Calculations on Mg7SBr12 (#148) with r2SCAN+rVV10 yield an in-plane (ab) electron effective mass of 0.32 m_0 and a c-axis electron effective mass of 0.31 m_0.
Calculations on CaGe(BO3)2 (C2/c) with r²SCAN yield a m_n* at 2° to the bc-plane normal of 0.54 m_0, a m_e* along b of 0.72 m_0 and an electron mass 2° off the c-axis of 0.98 m_0.
With r²SCAN, we obtain for LiAgSe (#31) an electron m* (∥ a) of 0.15 m_0, a m_e* along b of 0.27 m_0 and a c-axis electron effective mass of 0.36 m_0.
Calculations on CaSnSiS4 (#11) with r2SCAN+rVV10 yield a m_e* along b of 0.49 m_0, an electron effective mass at 20° from the normal to the ab plane of 1.0 m_0 and an electron effective mass at 20° from the a axis of 3.5 m_0.
With r2SCAN+rVV10, we obtain for Rb2Pb2AsP (#156) an in-plane (ab) electron effective mass of 0.20 m_0 and a c-axis electron effective mass of 0.49 m_0.
Calculations on Ba2Cr2Ti4O13 (#12) with r2SCAN+U yield a m_e* along b of 2.4 m_0.
Calculations on CsRhF4 (#2) with r²SCAN yield an electron effective mass at 13° from [011] of 10 m_0, an electron effective mass at 26° from [110] of 20 m_0 and an electron effective mass at 12° from [1−11] of 41 m_0.
With r²SCAN, we obtain for Li2La2Ti3O10 (#139) an in-plane (ab) electron effective mass of 0.44 m_0.
With r²SCAN, we obtain for CaFeOS (#186) an in-plane (ab) electron effective mass of 1.0 m_0 and a c-axis electron effective mass of 2.4 m_0.
With r2SCAN+U+rVV10, we obtain for RaCoCl4 (#141) an in-plane (ab) electron effective mass of 24 m_0.
Calculations on K3WO3F3 (#146) with r²SCAN yield an in-plane (ab) electron effective mass of 3.0 m_0 and a c-axis electron effective mass of 7.0 m_0.
With r²SCAN, we obtain for KNaNdTaO5 (#129) an in-plane (ab) electron effective mass of 0.76 m_0 and a c-axis electron effective mass of 1.5 m_0.
Calculations on Al2O3 (#14) with r²SCAN yield an electron effective mass at 21° from the a axis of 0.38 m_0, a m_e* along [101] of 0.40 m_0 and a m_e* along b of 0.41 m_0.
Calculations on Rb2NaTlP2 (#72) with r2SCAN+rVV10 yield a c-axis electron effective mass of 0.22 m_0, an electron m* (∥ a) of 0.27 m_0 and a m_e* along b of 0.33 m_0.
Calculations on Sr6YRh(BO3)6 (#148) with r²SCAN yield an in-plane (ab) electron effective mass of 7.8 m_0 and a c-axis electron effective mass of 16 m_0.
With r2SCAN+rVV10, we obtain for chalcopyrite AgGaTe2 an in-plane (ab) electron effective mass of 0.097 m_0 and a c-axis electron effective mass of 0.085 m_0.
With r2SCAN+rVV10, we obtain for BaTbAgTe3 (#63) an electron m* (∥ a) of 0.31 m_0, a m_e* along b of 0.94 m_0 and a c-axis electron effective mass of 0.96 m_0.
With r²SCAN, we obtain for Bi2O3 (#60) an electron m* (∥ a) of 0.40 m_0, a c-axis electron effective mass of 0.53 m_0 and a m_e* along b of 1.0 m_0.
Calculations on Zn4FeSe5 (#8) with r²SCAN yield an electron effective mass at 3° from the a axis of 4.8 m_0, an electron effective mass at 3° from the normal to the ab plane of 19 m_0 and a m_e* along b of 20 m_0.
With r2SCAN+rVV10, we obtain for C19H16N2OS (P1) an electron m* (∥ a) of 1.5 m_0 and an electron effective mass m* parallel to the reciprocal axis b* of 21 m_0.
Calculations on Ba3Dy2O5Cl2 (#139) with r²SCAN yield an in-plane (ab) electron effective mass of 0.53 m_0 and a c-axis electron effective mass of 1.2 m_0.
With r2SCAN+rVV10, we obtain for K11Cd2Sb5 (#2) a m_n* at 18° to the bc-plane normal of 0.16 m_0 and an electron mass transverse to that direction of 0.22 m_0.
With r²SCAN, we obtain for Lu3AuO6 (P-1) an electron effective mass at 9° from the normal to the ac plane of 0.98 m_0, an electron effective mass at 12° from [101] of 2.9 m_0 and an electron effective mass at 29° from [10−1] of 5.8 m_0.
With r²SCAN, we obtain for HfV(PO4)3 (#161) an in-plane (ab) electron effective mass of 5.3 m_0 and a c-axis electron effective mass of 4.6 m_0.